r²SCAN+rVV10 run on BaCdSe2 (Pnma, #62) finished: magnetic moment per atom = 0.00 μB per atom
vdW-DF-cx run on 4Hc-tantalum diselenide (P63mc, #186) finished: magnetic moment per atom = 0.00 μB per atom
r²SCAN+rVV10 run on Pb3SnO5 (P21) finished: magnetic moment per atom = 0.00 μB per atom
HSE06 run on O24Ti7Zr5 (Pc, #7) finished: magnetic moment per atom = 0.00 μB per atom
r²SCAN run on AgCu9 (Pmmm, #47) finished: magnetic moment per atom = 0.00 μB per atom
r²SCAN+rVV10 run on RhRuSc2 (Fm-3m, #225) finished: magnetic moment per atom = 0.00 μB per atom
r²SCAN+rVV10 run on PrOBr (P4/nmm) (remark: 4f moments left out) finished: magnetic moment per atom = 0.00 μB per atom
r²SCAN run on AlFeTb (Amm2, #38) (remark: 4f moments left out) finished: magnetic moment per atom = 0.25 μB per atom [experiment: AlFeTb (MgZn2 type, P63/mmc): saturation moment per atom 2.15 μB]
r²SCAN+rVV10 run on In31PdSb32 (P-43m, #215) finished: magnetic moment per atom = 0.00 μB per atom
r²SCAN run on AlCuNi (P3m1, #156) finished: magnetic moment per atom = 0.00 μB per atom
r²SCAN run on AsLuPt (P63/mmc, #194) finished: magnetic moment per atom = 0.00 μB per atom
r²SCAN run on HfIr4Y3 (P4/mmm, #123) finished: magnetic moment per atom = 0.00 μB per atom